Computed values

When a (0 0 1) slab of Fe1 Ge1 Hf1 (space group P4/nmm, No. 129) (t<sub>film</sub> = 6.2 Å) is calculated with r2SCAN+rVV10, the surface formation energy is 1.35 J m⁻².

When a (1 0 0) slab of Al1 Ga1 N2 (space group Pna2<sub>1</sub>, No. 33) (t<sub>film</sub> = 8.2 Å) is calculated with WC (remark: doubtful: it includes the strain energy of another functional's geometry), the surface formation energy is 2.15 J m⁻².

We ran DFT-PBEsol on a (11-20) slab of C2 Ga1 Ge1 Hf4 (space group P-6m2, No. 187) (t<sub>film</sub> = 6.5 Å) and found that its surface formation energy is 2.43 J m⁻².

When a (0 0 1) slab of Cu2 Sc1 Si1 (space group Cmcm, No. 63) (t<sub>film</sub> = 12.6 Å) is calculated with PET-MAD-S 1.6 (machine-learned potential), the surface formation energy is 1.91 J m⁻².

We ran DFT-HSE06 on a (1 1 0) slab of Au1 Ti1 Zn2 (space group F-43m, No. 216) (t<sub>film</sub> = 8.8 Å) (remark: doubtful: it includes the strain energy of another functional's geometry) and found that its surface formation energy is 1.30 J m⁻².

When a (1 0 1) slab of Ge2 W1 (space group I4/mmm, No. 139) (t<sub>film</sub> = 15.3 Å) is calculated with PET-OMAD-S (machine-learned potential), the surface formation energy is 1.72 J m⁻².

We ran DFT-PBEsol on a (0 1 0) slab of Ge1 Sn1 Te3 (space group Ima2, No. 46) (t<sub>film</sub> = 12.6 Å) and found that its surface formation energy is 0.20 J m⁻².

We ran DFT-PBEsol on the (110) surface of MnFe2CoNi2 (space group P4/mmm) (5.2 Å film) and found that its surface formation energy is 2.63 J m⁻².

We ran DFT-HSE06 on the (0001) surface of Mg2RuIn (space group P63/mmc) (16.7 Å film) (remark: doubtful: it includes the strain energy of another functional's geometry) and found that its surface formation energy is 0.99 J m⁻².

We ran DFT (LDA) on the (110) surface of K2NaCrF6 (space group Fm-3m) (11.7 Å film) (remark: doubtful: it includes the strain energy of another functional's geometry) and found that its surface formation energy is 0.58 J m⁻².

We ran DFT-PBEsol on a (1 0 0) slab of B2 Ir1 Pt2 (space group C2/m, No. 12) (t<sub>film</sub> = 12.1 Å) and found that its surface formation energy is 2.04 J m⁻².

When a (1 0 0) slab of Co1 Si2 Ta1 Zr1 (space group I-4m2, No. 119) (t<sub>film</sub> = 3.8 Å) is calculated with HSE12s (remark: doubtful: it includes the strain energy of another functional's geometry), the surface formation energy is 2.14 J m⁻².

When a (0 0 1) slab of Ca2 O4 Si1 (space group C2/c, No. 15) (t<sub>film</sub> = 8.9 Å) is calculated with DFT (LDA) (remark: doubtful: it includes the strain energy of another functional's geometry), the surface formation energy is 0.96 J m⁻².

When a (1 0 1) slab of Au4 Cu1 (space group I4/mmm, No. 139) (t<sub>film</sub> = 5.7 Å) is calculated with DFT-r2SCAN, the surface formation energy is 0.88 J m⁻². In the lab, Cu0.2Au0.8 (alloy) shows a mean surface energy of 1.14 J/m² (1123 K).

When a (10-10) slab of In1 Ir1 Nb1 (space group P-62m, No. 189) (t<sub>film</sub> = 13.3 Å) is calculated with PET-OMat-S (machine-learned potential), the surface formation energy is 1.73 J m⁻².

When a (1 0 0) slab of As1 In2 P1 (space group Pca2<sub>1</sub>, No. 29) (t<sub>film</sub> = 3.6 Å) is calculated with r2SCAN+SOC (remark: doubtful: it includes the strain energy of another functional's geometry), the surface formation energy is 0.35 J m⁻².

We ran DFT-r2SCAN on a (0 1 0) slab of As1 In5 Sb4 (space group Imm2, No. 44) (t<sub>film</sub> = 11.4 Å) and found that its surface formation energy is 0.47 J m⁻².

We ran PET-OMat-S (machine-learned potential) on a (1 0 0) slab of Al1 Ga2 La1 Pt1 (space group Imm2, No. 44) (t<sub>film</sub> = 12.8 Å) and found that its surface formation energy is 1.10 J m⁻².

We ran HSE12 on a (1 0 0) slab of Pb4 Se5 Sn1 (space group C2/m, No. 12) (t<sub>film</sub> = 18.6 Å) (remark: doubtful: it includes the strain energy of another functional's geometry) and found that its surface formation energy is 0.32 J m⁻².

When the (110) surface of Pd2ZnIn (space group Fm-3m) (6.7 Å film) is calculated with DFT-r2SCAN, the surface formation energy is 1.06 J m⁻².

When a (10-10) slab of Bi2 Hg1 (space group P-3m1, No. 164) (t<sub>film</sub> = 11.7 Å) is calculated with PET-MAD-S 1.6 (machine-learned potential), the surface formation energy is 0.48 J m⁻².

We ran DFT-HSE06 on a (10-11) slab of Ag1 Pt4 (space group R-3m, No. 166) (t<sub>film</sub> = 4.8 Å) (remark: doubtful: it includes the strain energy of another functional's geometry) and found that its surface formation energy is 1.71 J m⁻².

When a (1 0 1) slab of Ag1 Zn4 (space group I4/mmm, No. 139) (t<sub>film</sub> = 8.2 Å) is calculated with DFT-PBEsol, the surface formation energy is 0.92 J m⁻².

When a (1 1 0) slab of Co1 Fe2 (space group I4/mmm, No. 139) (t<sub>film</sub> = 4.0 Å) is calculated with HSE12s (remark: doubtful: it includes the strain energy of another functional's geometry), the surface formation energy is 2.21 J m⁻².

We ran PET-OMat-S (machine-learned potential) on the (100) surface of Cd4ZnS4Te (space group Imm2) (8.3 Å film) and found that its surface formation energy is 0.27 J m⁻².

We ran TM on a (1 0 0) slab of Au1 Y1 (space group Cmcm, No. 63) (t<sub>film</sub> = 7.4 Å) (remark: doubtful: it includes the strain energy of another functional's geometry) and found that its surface formation energy is 1.39 J m⁻².

We ran rMS-RPBEl on a (1 0 1) slab of B11 TiAg (t<sub>film</sub> = 8.1 Å) (remark: doubtful: it includes the strain energy of another functional's geometry) and found that its surface formation energy is 1.70 J m⁻².

We ran DFT-PBEsol on a (0 1 0) slab of Cd1 Pb2 Se1 Te2 (space group Imm2, No. 44) (t<sub>film</sub> = 6.2 Å) and found that its surface formation energy is 0.15 J m⁻².

When the (10-11) surface of Ni2CuSn4 (space group R-3m) (10.7 Å film) is calculated with HSE12s (remark: doubtful: it includes the strain energy of another functional's geometry), the surface formation energy is 0.90 J m⁻².

When the (001) surface of Sc6MnGa5 (space group Immm) (20.8 Å film) is calculated with HISS (remark: doubtful: it includes the strain energy of another functional's geometry), the surface formation energy is 1.32 J m⁻².

When the (100) surface of IrIn (space group C2/m) (17.4 Å film) is calculated with DFT-r2SCAN (remark: doubtful: the cells may differ in a second way, such as a distortion that only some of them made, so their differences needn't come from the stated change), the surface formation energy is 1.87 J m⁻².

We ran DFT-r2SCAN on the (100) surface of BaAu3Ge (space group I4mm) (4.7 Å film) and found that its surface formation energy is 0.69 J m⁻².